First-principles data

| Formula | Space group | System | Theory | Result | experimental value |
|---|---|---|---|---|---|
| BaMg5Hg2 | No. 71 | - | r²SCAN | ρ_calc 5.209 g cm⁻³; average nearest-neighbour interatomic distance 2.908 Å; a 4.552 Å; lattice parameter b 8.342 Å; c-axis lattice parameter 11.08 Å; average Hg-site bond length (7 nearest neighbors) 2.891 Å | - |
| Co2IrPd | No. 11 | - | GGA-PBEsol | ρ_calc 13.67 g cm⁻³; average nearest-neighbour interatomic distance 2.490 Å; a 4.565 Å; lattice parameter b 2.633 Å; c-axis lattice parameter 8.571 Å; conventional unit cell angle β 100.9 degrees | - |
| MgNi2O4 | No. 88 | spins alternating (110) planes | GGA-PBEsol | ρ_calc 4.958 g cm⁻³; average nearest-neighbour interatomic distance 1.883 Å | - |
| CoIn2Ni2 | No. 107 | - | GGA-PBEsol | ρ_calc 9.645 g cm⁻³; average nearest-neighbour interatomic distance 2.584 Å; a 3.034 Å; c-axis lattice parameter 15.18 Å; average In-site bond length (12 nearest neighbors) 2.775 Å | - |
| Pt3NiZn | No. 63 | spins alternating (001) planes | r²SCAN | ρ_calc 16.82 g cm⁻³; average nearest-neighbour interatomic distance 2.624 Å | - |
| C9H6AuClN3PS3 | No. 2 | at 6 GPa | HSE06+D3 | ρ_calc 3.190 g cm⁻³; average nearest-neighbour interatomic distance 1.336 Å; minimum first-shell distance around C 1.073 Å; maximum distance from C to its first-shell neighbors 1.310 Å; relative volume variation -22.96 % | - |
| Cd3Y4Fe2 | No. 10 | spins alternating (010) planes | GGA-PBEsol | ρ_calc 6.744 g cm⁻³; average nearest-neighbour interatomic distance 2.689 Å | - |
| L12 NbAl3 | - | - | GGA-PBEsol | ρ_calc 4.628 g cm⁻³; average nearest-neighbour interatomic distance 2.804 Å; a 3.966 Å; average Al-site bond length (12 nearest neighbors) 2.804 Å | NbAl3 (I4/mmm): density 4.54 g/cm³ |
| C15 UAl2 | - | +1% uniaxial strain along [001] | GGA-PBEsol | ρ_calc 8.730 g cm⁻³; average nearest-neighbour interatomic distance 2.844 Å; minimum first-shell distance around Al 2.688 Å; maximum distance from Al to its first-shell neighbors 2.703 Å; mean transverse normal strain -0.106 % | unstrained UAl2 (Fd-3m): density 8.14 g/cm³ (theoretical density) |
| NaInBiH | No. 186 | - | HSE | ρ_calc 5.500 g cm⁻³; average nearest-neighbour interatomic distance 2.314 Å; a 4.623 Å; c-axis lattice parameter 11.35 Å; average Bi-site bond length (3 nearest neighbors) 2.905 Å | - |
| Fe7Pt | No. 139 | - | GGA-PBEsol | ρ_calc 10.31 g cm⁻³; average nearest-neighbour interatomic distance 2.461 Å; a 4.043 Å; c-axis lattice parameter 11.55 Å; average Pt-site bond length (8 nearest neighbors) 2.524 Å | - |
| AlGaB4 | C2/m | - | r²SCAN | ρ_calc 4.345 g cm⁻³; average nearest-neighbour interatomic distance 1.962 Å; a 6.061 Å; lattice parameter b 13.46 Å; c-axis lattice parameter 6.059 Å; conventional unit cell angle β 120.0 degrees | - |
| MoMnAs | No. 215 | - | r²SCAN | ρ_calc 8.152 g cm⁻³; average nearest-neighbour interatomic distance 2.436 Å; a 5.688 Å | - |
| Ag4MnNiGe2S8 | No. 38 | - | GGA-PBEsol | ρ_calc 4.818 g cm⁻³; average nearest-neighbour interatomic distance 2.296 Å; a 7.581 Å; lattice parameter b 7.564 Å; c-axis lattice parameter 11.38 Å; average Ag-site bond length (4 nearest neighbors) 2.478 Å | - |
| Mg2Zr2PdPtIn2 | P-4m2 | - | r²SCAN | ρ_calc 8.235 g cm⁻³; average nearest-neighbour interatomic distance 2.911 Å; a 4.783 Å; c-axis lattice parameter 6.718 Å; average Pt-site bond length (8 nearest neighbors) 2.917 Å | - |
| Ga2In2P3As | No. 9 | - | HSE | ρ_calc 4.743 g cm⁻³; average nearest-neighbour interatomic distance 2.431 Å; a 14.00 Å; lattice parameter b 8.113 Å; c-axis lattice parameter 8.103 Å; conventional unit cell angle β 125.2 degrees | - |